DFT results

HSE06 predicts that chalcopyrite beryllium silicon nitride (I-42d) has a ΔEf of -1.3 eV per atom.
r²SCAN predicts that ordered BeGe0.5Si0.5P2 (I-4) has a ΔEf of -0.4 eV per atom.